Calculated properties

Q: What does r2SCAN meta-GGA give for Be₃(BO₃)₂ in I4̄3m?
A: The formation energy is -2.78 eV per atom.
Experimentally, Be3(BO3)2 (phase not stated) has a formation enthalpy of -3105 kJ/mol (298 K).

Q: What does optB86b-vdW give for Sc2CI2 in R-3m?
A: The volume is 22.9 Å³ per atom.

Task: estimate the an estimate of Eu²⁺'s light (r2SCAN+U ΔSCF and a learned potential's force constants) result for calcio-olivine (Ca₂SiO₄).
Answer: estimated Stokes shift of Eu²⁺ 0.53 eV and estimated width of Eu²⁺'s emission band at 300 K 306 meV

Q: What does RPBE with the computational hydrogen electrode give for Pd₃Au/Ir(111) under +1% strain?
A: The overpotential of oxygen reduction is 0.565 V.

Task: estimate the HSE06 hybrid DFT result for YBi₂O₄I in P4/mmm.
Answer: calculated least direct gap 2.81 eV

Q: What does PBE give for TiN/2.4 nm HfO₂/0.7 nm SiO₂ (cap plane: 3 Zr, O-plane vacancies: 3, contact-plane vacancies: 4, 2nd plane: 2 O)?
A: The threshold voltage is 0.0680 V, the log10 of the gate leakage is -5.47 A/cm², the channel charge is 8.95 10¹²/cm², the effective work function is 4.28 eV and the work of separation is 6.55 J/m².

Task: estimate the RPBE result for the HfPd₃(111) surface in Pm3̄m.
Answer: adsorption energy of H by RPBE -0.48 eV

Task: estimate the the study of a defect (r2SCAN, against HSE06's band edges) result for H at an interstitial site in TlGeIO₆ in P312.
Answer: formation energy of interstitial H⁺ at the valence-band top, from H2 gas -1.20 eV and defect's formation energy in mid-gap, under the growth that favours it 1.11 eV

Q: What does GGA-PBE give for BaIr in Pm3̄m?
A: The volume is 26.8 Å³ per atom.

Task: estimate the PBE result for Ir3Ru/Ru(0001) at −1.2% strain, 160 °C, 10000 Pa.
Answer: lowest exchange energy with the second layer 0.33 eV, barrier of O + H 0.99 eV and log10 of the cleaning time in seconds -1.92

Q: What does HSE06 hybrid DFT give for PbCdTeO6 in P-31c?
A: The calculated band gap is 0.69 eV.

Q: What does PET-MAD corrected by r2SCAN, by classical dynamics give for La₂ThO₅ in R3̄m (element: O, temperature: 1200, vacancies: 2)?
A: The log10 of O's tracer diffusion coefficient (or its upper limit) at 1200 K with 2% of its sites empty, in dynamics under a potential corrected by DFT is -7.05 cm²/s, the log ionic conductivity of O (or its upper limit) at 1200 K with 2% of its sites empty is -1.58 log₁₀ of S/cm and the activation energy of O's diffusion with 2% of its sites empty, in dynamics under a potential corrected by DFT is 0.78 eV.